Computed values

| formula | space group | system | functional | remark | result | expt. |
|---|---|---|---|---|---|---|
| CuPtBa$_2$Sb$_2$ | P$\bar{6}$m2, hexagonal | - | r2SCAN | - | softest optical mode frequency at q = 0 (negative if unstable) 42.42 cm-1 | - |
| FeSbO$_4$ | C2, monoclinic | - | LC-ωPBE | - | maximum site-projected spin moment 4.161 μ_B | - |
| GaCdGd | P6$_3$/mmc, hexagonal | constrained to the GdZnGa lattice | PBEsol | - | nearest-neighbor distance averaged over all atoms 2.718 Å; mean Cd-site bond distance (CN = 3) 2.528 Å | - |
| Cu$_2$Ru | Cmcm, orthorhombic | - | RPA@r2SCAN | - | heat of formation 0.27 eV per atom | - |
| FeInNa$_2$O$_4$ | P2/m, monoclinic | - | r2SCAN | doubtful | electron effective mass 3.44 m_0 | - |
| Mn$_3$S$_2$Te | P6$_3$mc, hexagonal | - | SevenNet-l3i5 (machine-learned potential) | - | atomic volume 24.8 A^3/atom | - |
| scrutinyite-type SnO$_2$ | - | (100)-plane biaxial strain: -4.5%, cell clamped out of plane | DSH | - | lowest photon energy hν with α ≥ 10 μm⁻¹ 6.659 eV; R(589 nm) 8.416 %; index of refraction n for 589 nm light 1.817; k at 589 nm 0.000; index of refraction n for 193 nm light 2.064; k at 193 nm 0.128 | unstrained SnO2 (P42/mnm): refractive index = 2.1 |
| In$_3$Ni$_2$Co | P$\bar{3}$m1, trigonal | - | HSE06 | doubtful: it includes the strain energy of another functional's geometry | heat of formation -0.16 eV per atom | - |
| Zn$_3$Au$_5$ | P4/mmm, tetragonal | under biaxial strain of +1% in the (001) plane | r2SCAN | - | calculated band gap 0.00 eV | - |
| Au$_7$W | Fm$\bar{3}$m, cubic | - | r2SCAN | doubtful: a missing or small moment may come from starting with too little spin, or none | N(E) within ~0.2 eV of E$_F$ 1.086 states/eV per atom | - |
| Ga$_2$CuTe$_4$ | Ama2, orthorhombic | - | HISS | doubtful: it includes the strain energy of another functional's geometry | E − E(I$\bar{4}$2m ordering) 7.787 meV atom⁻¹ | - |
| KBr$_3$ | R$\bar{3}$m, rhombohedral | - | MS2 | - | calculated band gap 2.54 eV | - |
| AuAlSnSe4 | C2 | I-4 order | PBEsol | - | lattice constant a 8.020 Å; b 11.16 Å; length of lattice vector c 5.674 Å; density ρ 6.088 g cm⁻³; nearest-neighbor distance averaged over all atoms 2.460 Å | - |
| AuCu3-type Pd$_3$La | - | - | LDA | - | N(E) within ~0.2 eV of E$_F$ 0.231 states/eV per atom; Fermi-surface average of v$_F$ 7.628 10⁵ m/s | - |
| La4GeSi3 | Pmm2 | - | HSE06 | - | calculated band gap 0.00 eV | - |
| TiHf$_2$SiC$_4$ | P3m1, trigonal | P3m1 site ordering, fraction of unlike pairs = 40% | HSE06 | - | calculated band gap 1.71 eV | - |
| CoAu$_2$MgC | P4/mmm, tetragonal | - | PBEsol | - | calculated band gap 0.00 eV | - |
| Mn2CSb | P63/mmc | - | PBEsol | - | c$_{44}$ -3.80 GPa; maximum site-projected spin moment 1.935 μ_B | - |
| B$_2$Al$_2$NP$_3$ | P3m1, trigonal | - | LDA | - | N(E) within ~0.2 eV of E$_F$ 0.087 states/eV per atom | - |
| In$_4$SrGe$_3$ | P4/mmm, tetragonal | - | HSE06 | - | calculated band gap 0.00 eV | - |
| NiW$_2$ | I4/mcm, tetragonal | - | PET-OMat-S (machine-learned potential) | - | G$_{Hill}$ 113.2 GPa; VRH Young's modulus 298.4 GPa; c$_{11}$ 401.6 GPa; c$_{12}$ 237.8 GPa; c$_{13}$ 196.0 GPa; c$_{33}$ 402.4 GPa | - |
| Pt$_3$ReO$_6$ | Cmmm, orthorhombic | - | HSE06 | without LO-TO splitting | highest phonon wavenumber at q = 0 (without LO–TO splitting) 724 cm-1 | - |
| Ag$_2$MgF$_8$ | I422, tetragonal | - | r2SCAN | - | lowest photon energy hν with α ≥ 10 μm⁻¹ 2.186 eV; index of refraction n for 589 nm light 2.325; index of refraction n for 193 nm light 0.775; k at 193 nm 0.045 | - |
| AuCuSr$_4$Sb$_2$ | P4/mmm, tetragonal | constrained to the Sr$_4$CuAuBi$_2$ lattice | MACE-MPA-0 (machine-learned potential) | - | G$_{Hill}$ 16.05 GPa; VRH Young's modulus 39.59 GPa; c$_{11}$ 44.90 GPa; c$_{12}$ 20.70 GPa; c$_{13}$ 8.95 GPa; c$_{33}$ 55.95 GPa | - |